| Compound | Theory | Remark | d_reactant(Zr-Br), leaving ligand [Å] | Wiberg-Mayer bond order to the leaving group (total) | k_rel (relaxed force constant) of the bond undergoing dissociation [N/m] | QTAIM charge of the leaving ligand in the reactant [e] | Electronic dissociation energy to unrelaxed fragments [kJ mol⁻¹] |
|---|---|---|---|---|---|---|---|
| the gas-phase reaction ZrBr2 → ZrBr + Br | PBE0-D3(BJ) | a ground state's spin is unsure | 2.495 | 1.01 | 181 | -0.66 | 461 |